Calculated properties

With optB88-vdW, we obtain for Mg2MoWSe8 [C2] (remark: doubtful: it includes the strain energy of another functional's geometry) an energy of mixing from MgWSe4 and MgMoSe4 in the C2/c structure of 0.030 meV/atom.